First-principles data

formula  space group  case  theory  remark  result
4H-SiC  P63mc  molybdenum-on-carbon substitution (Mo_C), 4H, C h-site, q = 0, off-site relaxed Mo, akin to an interstitial plus adjacent vacancy  r2SCAN  -  distance of the molybdenum atom from its nominal lattice position 1.09 Å
4-atom Ti cluster on the bare TiN(100) surface  -  most stable cluster geometry obtained, surface reaction not included  PBEsol  the same calculation in r2SCAN+rVV10 missed its lab check  −E_form per atom of the adsorbed cluster, relative to isolated adatoms (positive = stable) 1.45 eV; adatom detachment energy (one atom, final state an isolated adatom) 2.70 eV; per-atom energy with the bulk metal as zero 0.93 eV; per-atom atomization energy of the supported cluster, to free atoms and the bare surface 4.90 eV; energy to split into supported clusters of 2 and 2 atoms 2.60 eV
fluorinated wurtzite ZnO(10-10), with 11.9 F per nm²  -  O atom (in ClMoO2; bonded to Mo) of reacted MoO2Cl2 (split into ClMoO2 (on F, O and Zn) and Cl (on Zn)), surface coverage 0.75 nm⁻²  PBEsol ΔSCF on r²SCAN+rVV10 geometries  its lab check passed, but had no case like this; the surface is metastable, as it has a lower form; other products may be lower; less sure, as electrons probably drifted into a level that the hole pulls down  binding energy Eb of the oxygen 1s level with respect to the vacuum level of the surface without adsorbates (calibrated to one measured line) 537.80 eV; O 1s CLS relative to the substrate component 0.61 eV
bare W(110)  -  tricarbonyl(trimethylenemethane)ruthenium adsorbed on a full inhibitor layer of butanal (bound by butanal → C4H7O* + ½ H2; 4.0 per nm²), 1.48 nm² cell, gas at 10 Pa  transition-state theory on rev-vdW-DF2//r²SCAN+rVV10  not checked against measurements; with estimated vibrations  log10 of the equilibrium fractional coverage by the intact molecule at 250 °C, ignoring reactions -11.4
alpha-quartz SiO2  -  arsenic-on-silicon substitution (As_Si), overall spin moment 1 μB when the defect charge is 0, 0 μB when it is -1  HSE06 + one-dimensional multiphonon theory  one charge is never the lowest (negative U); other routes probably dominate; such values missed their lab check badly, and real capture can be far faster  hole trapping cross-section at room temperature, direct multiphonon mechanism, trap charge -1 before capture 4e-24 cm²; hole trapping cross-section at 150 K, direct multiphonon mechanism, trap charge -1 before capture 1.1e-24 cm²; hole trapping cross-section at 450 K, direct multiphonon mechanism, trap charge -1 before capture 2.7e-23 cm²; direct multiphonon rate coefficient for hole capture at room temperature into the defect with initial charge q = -1 2.3e-17 cm³/s; activation energy of the hole capture cross section near 300 K for charge state -1 0.09 eV
bare Pt(111)  -  reaction Ru(tmm)(CO)3 → Ru(tmm)(CO)2* + CO* (Ru(tmm)(CO)3 = tricarbonyl(trimethylenemethane)ruthenium) at a full inhibitor layer of butanethiol (bound by BuSH → C4H9S* + ½ H2; 5.4 per nm²), 1.67 nm² cell, gas at 10 Pa  transition-state theory on rev-vdW-DF2//r²SCAN+rVV10  not checked against measurements; from a constrained structure, not a true saddle; the final products' energy is unknown; with estimated vibrations  log10 of the net turnover frequency in s⁻¹ at 150 °C, neglecting competing reactions -44.9; log10 of the net turnover frequency in s⁻¹ at 250 °C, neglecting competing reactions -36.7; log10 of the net turnover frequency in s⁻¹ at 350 °C, neglecting competing reactions -31.1
surface-hydroxylated anatase TiO2(001) (4.7 OH_t/nm²)  -  N atom (in C6H19N2Si, which has no bond to the surface; bonded to H, 2 C and Si; donating an H bond to O) of reacted SiMe2(NMe2)2 (turned into C6H19N2Si (with H from the slab, with no bond to the surface)), surface coverage 0.78 nm⁻²  r²SCAN+rVV10  the real surface's full reconstruction is left out; other products may be lower  bond length d(N-H) 1.08 Å; bond length d(N-C) 1.49 Å; bond length d(N-Si) 1.86 Å; H···O distance of the donated hydrogen bond 1.52 Å; height along the surface normal, measured from the adsorbate-free slab's topmost heavy atom 2.1 Å
low-density amorphous structure of InGaZnO4 at 5.53 grams per cubic centimetre  -  O atom (bonded to 1 In, 1 Ga and 1 Zn; 1.62 Å from the defect) at interstitial H (charge -1; as a hydroxyl; nearest metals Ga at 2.3 Å, Zn at 2.6 Å, In at 2.8 Å, In at 2.8 Å and Zn at 2.9 Å)  LAK on r²SCAN geometries  such values missed their lab check; a learned potential made the glass; it may ionize in a larger cell; metals trap two of the electrons, and in HSE06 such forms are almost never as stable as charge +1; includes a lasting rearrangement of the glass  ¹⁷O C_Q -2.11 MHz
polar orthorhombic HfO2  Pca21  carbon-on-oxygen substitution (C_O), charge -1, spin 1/2, on the O site with 4 Hf at a mean 2.18 Å, about C1 symmetry, nucleus: O with 3 Hf at 2.09 to 2.12 Å, 4.26 Å from the atom with the most spin  HSE06  the electron may be partly the host's own  isotropic ¹⁷O HFCC -9.90 MHz; anisotropic ¹⁷O hyperfine coupling constant b (A∥ = a + 2b) -2.67 MHz; quadrupolar coupling constant χ of oxygen-17 1.88 MHz; asymmetry parameter of the electric-field-gradient (EFG) tensor 0.59; spin density integrated over the atom's Voronoi cell 0.015 electrons; Ns↑ − Ns↓ in the atom's PAW sphere 0.001 electrons
amorphous In-Ga-Zn oxide (In:Ga:Zn = 5:1:6)  -  O atom (neighbours Zn at 1.94 Å (which has 3 O), In at 2.09 Å (6 O), In at 2.16 Å (6 O); 3.1 Å from the defect) at an O vacancy (charge 0; the missing O was bonded to 1 In, 1 Ga and 1 Zn; nearest metals Zn at 1.5 Å, Ga at 1.7 Å, In at 2.7 Å, Zn at 3.2 Å and Zn at 3.4 Å)  HSE06 ΔSCF on r²SCAN geometries  not checked against measurements; a learned potential made the glass; it may ionize in a larger cell  O 1s core-level binding energy shift relative to the O average in the defect-free film -1.34 eV
the transition state of the gas-phase protolysis Ir(acac)(CO)2 + N2H4 → Ir(NH2NH)(CO)2 + Hacac  -  singlet path; Hacac: acetylacetone (enol), acac: acetylacetonate  ωB97X-D3(BJ)  -  magnitude of ν_imag 109 cm⁻¹; Ir–H bond length (additional bond between the reactants) 2.23 Å; Mayer bond index of the additional Ir–H bond joining the two reactants 0.18; sum of Hirshfeld atomic charges Σq over the fragment from reactant 1 0.06 e
CO2/CoSi2(111), clean surface, Si-Co-Si trilayer termination  -  coverage 0.91 × 10¹⁴ cm⁻², molecular state  r²SCAN+rVV10  -  slab deformation energy 0.11 eV; ΔE_def of the adsorbate 3.81 eV; interaction term of the adsorption energy, with adsorbate and surface in their deformed geometries -4.88 eV; non-local dispersion part of the adsorption energy -0.23 eV; ΔZPE of adsorption 0.01 eV; highest adsorbate harmonic frequency 1332 cm⁻¹
Ti(NMe2)4 adsorbed on bare Co(0001)  -  coverage 0.68 × 10¹⁴ cm⁻², molecular state  rev-vdW-DF2  -  min. d(Ti–Co), adsorbate Ti to surface Co 2.72 Å
Si dangling bond with mixed back-bonding (two C, one N) near nitrided-SiO2-covered 4H-SiC(11-20)  -  0.6 Å into the 4H-SiC from interface 1, total charge 0, reaction: Si-F + H2O → Si-OH + HF  HISS + transition-state theory with a kT/h prefactor  one path at one site in one model; an end point may not be fully relaxed; more than one step, with one saddle converged; the path dips below its start; the reactants have a lower arrangement; not checked against measurements  common logarithm of the forward rate coefficient in s⁻¹, with zero-point correction, at 125 °C -1.2; common logarithm of the forward rate coefficient in s⁻¹, with zero-point correction, at 400 °C 4.8
gas-phase dissociative electron attachment e⁻ + CoMe(CO)2 → CoMe(CO)⁻ + CO  -  -  ωB97M-V//ωB97X-D3(BJ)  not checked against measurements; spin-contaminated  thermochemical threshold Eth(0 K) -0.29 eV
LiMg2Ga  Fm-3m  r2SCAN-relaxed structure  HSE06  -  Sharvin conductance per unit area through the (001) plane 0.305 ×10¹⁵ S/m²; Sharvin conductance per unit area through the (110) plane 0.305 ×10¹⁵ S/m²; Sharvin conductance per unit area through the (111) plane 0.303 ×10¹⁵ S/m²
w-AlN  -  interstitial magnesium atom (Mg_i), charge state +2, free-carrier scattering neglected, directionally averaged  r²SCAN + T-matrix and Boltzmann transport  this method missed its lab check on dopants that give free carriers; the defect's scattering is probably a little low  threshold defect concentration (10% decrease in lattice thermal conductivity κ_lat, 300 K) 7.7e+18 per cm³; threshold defect concentration (50% decrease in lattice thermal conductivity κ_lat, 300 K) 1.2e+20 per cm³
Ru(0001) (clean surface)  -  AlCl3 adsorbed on a full inhibitor layer of aniline (bound by aniline → C6H6N* + ½ H2; 1.9 per nm²), supercell area 1.57 nm², p_gas = 10 Pa  transition-state theory on r²SCAN+rVV10  not checked against measurements; with estimated vibrations  log10 of the equilibrium fractional coverage by the intact molecule at 250 °C, ignoring reactions 0.0
gas-phase reaction HfCp2Cl2 + Si(OH)(CH3)(OSiH3)2 → Hf(OSi(CH3)(OSiH3)2)Cp2Cl + HCl  -  second reactant: a molecular model of a silanol beside a methyl; surface modeled: a low-k organosilicate  transition-state theory with Eckart tunneling on ωB97M-V//ωB97X-D3(BJ)  not checked against measurements; overstated, as the saddle lies below the reactants  log₁₀ of the second-order rate constant (cm³ molecule⁻¹ s⁻¹) in the infinite-pressure limit at 100 °C -16.4; log₁₀ of the second-order rate constant (cm³ molecule⁻¹ s⁻¹) in the infinite-pressure limit at 200 °C -16.8; log₁₀ of the second-order rate constant (cm³ molecule⁻¹ s⁻¹) in the infinite-pressure limit at 300 °C -16.9; log₁₀ of the second-order rate constant (cm³ molecule⁻¹ s⁻¹) in the infinite-pressure limit at 400 °C -17.0
Si(001) surface covered with SiO2  -  Si dangling bond (backed by three Si, a model of the Pb1 centre) near the interface, 0.6 Å into the Si from interface 2, total charge 0, reaction: Si• + H2 → Si-H + H  RPBE  one path at one site in one model; the end is hardly a minimum; the products have a lower arrangement; the same calculation in HSE06 missed its lab check  reverse barrier 0.02 eV; reaction energy ΔEr (EFS − EIS) 1.12 eV
the gas-phase ligand exchange In(CH3)3 + SiCl4 → In(CH3)2Cl + SiCl3CH3  -  -  transition-state theory with Eckart tunneling on ωB97M-V//ωB97X-D3(BJ)  not checked against measurements  log10(k∞/k_coll) at 100 °C -19.6; log10(k∞/k_coll) at 200 °C -16.8; log10(k∞/k_coll) at 300 °C -14.9; log10(k∞/k_coll) at 400 °C -13.5
amorphous Si3N4, surface groups: 4.3 NH2/nm² + 4.3 NH/nm²  -  reaction triazole → C2H2N3* + H* (by N-H scission, opening one of the surface's Si-N bonds; triazole = 1,2,4-triazole), A = 1.16 nm² per cell  rev-vdW-DF2//r²SCAN+rVV10  r2SCAN+rVV10 missed its lab check on barriers; a lower path may exist; an unconfirmed saddle; its edge-sharing tetrahedra may be unusually reactive; one patch of a glass that a learned potential made; the slab has a lower form  ΔE‡ (from the adsorbed state) 0.85 eV; apparent activation energy relative to the separated reactants -0.17 eV
Si-H bond breaking by aqueous HF2⁻ etchant on silicon (Si(SiH3)3-H cluster model)  -  3 additional explicit water molecules, 1 M etchant, associative mechanism  PBE0-D3(BJ)/SMD//B3LYP-D4  this method missed its lab check  Gibbs free energy of activation ΔG‡ at 25 °C for the greatest climb from the reactants or any previously reached minimum 85.9 kJ/mol; log10 of the reaction rate per bond in 1/s from the Eyring equation at 25 °C with 1 M etchant -2.3
Ta  Im-3m  magnesium on a lattice site (Mg_Ta)  r2SCAN  -  relaxation volume in a 216-site supercell 1.4 Å3; shortest defect–Ta distance 2.93 Å; Bader charge of the Mg defect atom 1.53 e
gaseous Ni(C2Me2)(CO)3⁺  -  doublet, cation of: (2-butyne)tricarbonylnickel  ωB97X-D3(BJ)  -  lowest spin population on any one carbonyl ligand from Hirshfeld analysis 0.00; Hirshfeld spin pop. per CO ligand (max) 0.03
CH3C(O)2CHC(CH3)O adsorbed on Mo(111)  -  -  optB88-vdW//rev-vdW-DF2  the same calculation in rev-vdW-DF2 missed its lab check  formation energy relative to CH4(g), H2O(g) and H2(g) 1.48 eV
MoN  Pnma  cobalt-on-molybdenum substitution (Co_Mo), Δμi ≤ 0 and vacancy E_f ≥ 0 as the only bounds on the rich limits, no limits from other compounds  r2SCAN  not checked against measurements; the perfect host can distort, which makes this less sure  Co impurity formation energy in the Mo-rich limit, referenced to bulk Co 1.22 eV; Co impurity formation energy in the N-rich limit, referenced to bulk Co 0.20 eV
Si-I  -  nitrogen-aluminum pair (N_Si–Al_Si), charge 0, C3v symmetry, atom: the defect's N, with 3 Si and 1 Al as neighbours  HSE06 at r²SCAN's lattice  -  ωE (stiffest axis, all other atoms clamped, 64-site cell, 1 k-point) 472 cm⁻¹
Sc-doped wurtzite GaN with Sc on 45.8% of cation sites  -  zero external stress, random alloy modelled by one Ga26Sc22N48 SQS  r2SCAN  not checked against measurements  open-circuit LA velocity along c, vL^D 6.81 km/s
gaseous Ga(NHMe)3  -  name: tris(methylamido)gallium  PBE0-D3(BJ)//ωB97X-D3(BJ)  -  IP_vert 7.79 eV
the gas-phase ion-pair formation e⁻ + CrOBr3 → CrOBr2⁺ + Br⁻ + e⁻  -  -  ωB97M-V//ωB97X-D3(BJ)  not checked against measurements; spin-contaminated  thermochemical threshold Eth(0 K) 8.46 eV
Nb5N6  P63/mcm  r2SCAN-relaxed structure  HSE06 + Boltzmann transport with a constant mean free path  the same calculation in r2SCAN missed its lab check; a component's sign depends on the scattering that is assumed  weak-field ordinary Hall coefficient at 295 K with the magnetic field along the a axis -7.20 ×10⁻¹⁰ m³/C; ordinary weak-field Hall coefficient at 295 K with the field along the c axis (negative for electron-like carriers) 4.76 ×10⁻¹⁰ m³/C; directionally averaged low-field Hall coefficient R0 at T = 295 K -3.21 ×10⁻¹⁰ m³/C